Simulation summary

In7GaP7Sb (space group Cm), neutral P vacancy (site 4 of 7), 32-atom cell, from the pure elements | HSE06 (remark: doubtful: it includes the strain energy of another functional's geometry) | defect formation enthalpy ΔH_f 2.76 eV
Li2MgGeTe4 (space group I-4), Br substituting for Te, 1 in 16 | HSE12s | calculated max. energy gap near E_F 0.870 eV | calculated ε(lowest unoccupied) − ε(highest occupied) 0.870 eV | total magnetization of the cell 1 Bohr magnetons | maximum local spin moment 0.264 Bohr magnetons
Hf₂Zr₂NbN₅ (space group I4mm) | MACE-MPA-0 (machine-learned potential) (remark: without LO-TO splitting) | top zone-centre optical mode 496 cm^-1
Y₆ScGaN₈ (space group R3̄m), neutral yttrium vacancy (site 2 of 3), 48-atom supercell, referenced to the pure elements | r2SCAN | defect formation enthalpy ΔH_f 9.50 eV
Ba2MgSi2O7 (space group P-421m) | mBJ | hole effective mass (harmonic mean over directions) 5.804 m_0
NbMoCo₈Al₂ (space group P3m1), neutral molybdenum-on-aluminum antisite defect (next to 3 Al, 12 Co and 1 Mo), 36-atom supercell, referenced to the pure elements | r2SCAN+rVV10 (remark: doubtful: it includes the strain energy of another functional's geometry) | defect formation enthalpy ΔH_f 0.52 eV
NiCuZnAl (110) surface (space group P4mm), d_slab = 6.1 Å | HISS (remark: doubtful: it includes the strain energy of another functional's geometry) | surface energy 1.54 J/m²
Mg2RhAl3 (space group P63/mmc), (10-10) surface, 13.6 Å film | HSE06 | work function φ 3.82 eV
YScTe (space group P4/nmm), (100) surface, 6.3 Å film | r2SCAN | average nearest-neighbor distance 3.070 angstrom | slab thickness between the outermost nuclei 4.517 angstrom | separation of the closest pair of atoms 3.041 angstrom
distrontium cerate (100) surface (space group Pbam), d_slab = 9.1 Å | r2SCAN | surface energy 1.21 J/m²
Ba₂TiSnO₆ (space group Amm2), neutral barium interstitial, 30-atom host supercell | PBEsol (remark: doubtful: the cell isn't fully relaxed) | calculated max. energy gap near E_F 0.556 eV | calculated ε(lowest unoccupied) − ε(highest occupied) 0.270 eV
La₃Au₃Bi₄ (space group I4̄3d), gold-site cadmium, 1 out of 12 | r2SCAN | calculated max. energy gap near E_F 0.474 eV | calculated ε(lowest unoccupied) − ε(highest occupied) 0.000 eV
Ba₃In₂O₆ (space group I4/mmm), indium-site zirconium, 1 out of 6 | HSE06 | substitution energy -5.10 eV
Fe13Ge3 (space group Pm-3m), Cr substituting for Fe (site 2 of 4), 1 in 26 | r2SCAN (remark: doubtful) | DOS within ~0.4 eV of E_F 0.709 states/eV per atom | near-E_F spin polarization -48.28 % | total magnetization of the cell 60.05 Bohr magnetons | maximum local spin moment 2.854 Bohr magnetons
titanium orthosilicate, (010) film, thickness t ≈ 9 Å (ordered-cell indices), Se substitution at the outermost O sites | HSE06 (remark: doubtful: the run may have ended in a false, metastable or unconverged electronic or spin state) | calculated band gap E_g 0.00 eV
gadolinium(III) oxide, (11-20) film, approximately 7 Å thick, with La on the outermost Gd sites | HSE06 | maximum local spin moment 6.844 Bohr magnetons